First-principles data

| Compound | Theory | Valence offset (film less substrate) [eV] | Conduction offset (film less substrate) [eV] |
|---|---|---|---|
| Se (10-10)/RbO (011) heterojunction | r2SCAN+rVV10 with HSE06 band edges | -0.674 | -2.60 |